First-principles data

Q: What does HSE06 give for TiCaN₂ [R3̄m]?
A: The calculated energy gap is 0.8 eV.

Task: estimate the HSE06 result for AmPdBa₂O₆ [Fm3̄m].
Answer: calculated energy gap 1.1 eV

Task: estimate the r2SCAN+rVV10 result for Li₂SbBr₆ [Pnnm].
Answer: calculated energy gap 0.0 eV

Q: What does r²SCAN give for Al₁₃Mg₁₆ [R3m]?
A: The calculated energy gap is 0.0 eV.

Q: What does r²SCAN give for Sn₃Cu₂Ca₂ [C2/m]?
A: The calculated energy gap is 0.0 eV.

Task: estimate the r2SCAN+rVV10 result for K2SrNpSe4 [P2/m].
Answer: calculated energy gap 1.3 eV

Task: estimate the r²SCAN result for BiRhY₄ [P2₁/m].
Answer: calculated energy gap 0.0 eV

Q: What does HSE06 give for InPO₄·2H₂O [P2₁/c]?
A: The calculated energy gap is 6.0 eV.

Task: estimate the HSE06 result for WY₃O₇ [C222₁].
Answer: calculated energy gap 1.3 eV

Task: estimate the HSE06 result for Pd₃La₂GeSi₄ [P4̄m2].
Answer: calculated energy gap 0.0 eV

Task: estimate the HSE06 result for A-type Pu₂O₃.
Answer: calculated energy gap 2.2 eV

Q: What does r2SCAN+U give for Pu₂MnLiO₈ [Cmmm]?
A: The calculated energy gap is 0.5 eV.

Q: What does HSE06 give for Li2PaGeSe4 [P2/m]?
A: The calculated energy gap is 1.3 eV.

Q: What does HSE06 give for AcNaFr₂I₆ [Fm3̄m]?
A: The calculated energy gap is 4.5 eV.

Task: estimate the r2SCAN+rVV10 result for FeTaTe5 [Cmcm].
Answer: calculated energy gap 0.0 eV

Q: What does HSE06 give for CoVSrP₂ [I4̄m2]?
A: The calculated energy gap is 0.0 eV.